Calculated properties

SevenNet-l3i5 (machine-learned potential) predicts that the (010) surface plane of Ta₂O₅ (tantalum(V) oxide) (space group Cmmm) (film 6.5 angstroms in thickness) has a surface energy of 0.70 J/m².
PBE+D3(BJ) gives the AuLiGa (110) surface (space group F4̄3m) (film 10.6 angstroms in thickness) (remark: doubtful: it includes the strain energy of another functional's geometry) a surface energy of 0.98 J/m².
PBEsol predicts that the (111) surface plane of Cu (copper) (film 4.2 angstroms in thickness) has a surface energy of 2.08 J/m². In experiments on Cu (Fm-3m), the mean surface energy is 1.67 J/m² (solid-vapour, used for boundary data at 1065 C).
PBE gives the WC-type molybdenum monocarbide (112̄0) surface (film 8.7 angstroms in thickness) (remark: doubtful: it includes the strain energy of another functional's geometry) a surface energy of 3.36 J/m².
PBEsol predicts that the (100) surface of D022 NbPd3 (space group I4/mmm) (7.8 Å film) has a surface energy of 2.41 J/m².
PBE+D3 gives the (001) surface plane of KCl (potassium chloride) (film 12.5 angstroms in thickness) (remark: doubtful: it includes the strain energy of another functional's geometry) a surface energy of 0.23 J/m². Measurements on it find a surface energy of 0.11 J/m² ((001) face, extrapolated to 0 K, cleavage or contact angle).
PW91 predicts that the W₃Ge₂Si₄ (010) surface (space group C2/m) (film 9.2 angstroms in thickness) (remark: doubtful: it includes the strain energy of another functional's geometry) has a surface energy of 2.01 J/m².
LDA predicts that the (001) surface plane of NiSi (nickel monosilicide) (space group Pmmn) (film 18.7 angstroms in thickness) (remark: doubtful: it includes the strain energy of another functional's geometry) has a surface energy of 2.23 J/m².
PBE predicts that the (0001) surface of Sc2O3 (space group P-3m1) (16.7 Å film) (remark: doubtful: it includes the strain energy of another functional's geometry) has a surface energy of 0.35 J/m².
PET-MAD-S 1.6+D3(BJ) (machine-learned potential) predicts that the (010) surface of GeSi2N4 (space group P21/m) (5.9 Å film) has a surface energy of 2.86 J/m².
PBE gives the Al₃P₂As (112̄0) surface (space group P3m1) (film 5.9 angstroms in thickness) (remark: doubtful: it includes the strain energy of another functional's geometry) a surface energy of 0.87 J/m².
EAM (force field) predicts that the Fe₃Co₂ (010) surface (space group Fmmm) (film 7.9 angstroms in thickness) has a surface energy of 1.71 J/m².
PET-OMat-S (machine-learned potential) gives the (110) surface of tetragonal SiS2 (space group I-42d) (13.4 Å film) a surface energy of 0.56 J/m².
LDA gives the TiW (100) surface (space group P2₁/m) (film 10.9 angstroms in thickness) (remark: doubtful: it includes the strain energy of another functional's geometry) a surface energy of 2.78 J/m².
PBEsol+D3 gives the InGaAlSb₃ (100) surface (space group Imm2) (film 8.9 angstroms in thickness) (remark: doubtful: it includes the strain energy of another functional's geometry) a surface energy of 0.68 J/m².
PBEsol predicts that the TiTaAl₄ (010) surface (space group Amm2) (film 5.8 angstroms in thickness) has a surface energy of 1.98 J/m².
r2SCAN predicts that the (10-10) surface of NiAs-type SnCu (space group P63/mmc) (7.1 Å film) (remark: doubtful: it includes the strain energy of another functional's geometry) has a surface energy of 0.97 J/m².
LDA gives the tetragonal zirconium oxide (100) surface (film 9.0 angstroms in thickness) (remark: doubtful: it includes the strain energy of another functional's geometry) a surface energy of 1.73 J/m². Measurements on ZrO2 (tetragonal, P42/nmc) find a mean surface energy of 0.9 J/m² (nanostructure, surface enthalpy, nanocrystalline samples, area from XRD crystallite size, oxide melt solution calorimetry).
r2SCAN predicts that the ZrTiGe₂Si₂ (100) surface (space group C2) (film 4.4 angstroms in thickness) has a surface energy of 1.25 J/m².
PBEsol predicts that the NaO₃Br (001) surface (space group P2₁3) (film 13.3 angstroms in thickness) has a surface energy of 0.19 J/m².
PET-OMat-S (machine-learned potential) gives the (110) surface of ZnSnSb2 (space group I-42d) (4.4 Å film) a surface energy of 0.38 J/m².
EAM (force field) predicts that the Ag₄Al (101̄1) surface (space group R3̄m) (film 5.0 angstroms in thickness) has a surface energy of 1.08 J/m².
PBEsol predicts that the (100) surface of In3Ga2Sb5 (space group C2) (5.0 Å film) has a surface energy of 0.56 J/m².
PET-OMat-S (machine-learned potential) gives the CoNiGeSi (110) surface (space group Pmm2) (film 4.4 angstroms in thickness) (remark: doubtful) a surface energy of 0.94 J/m².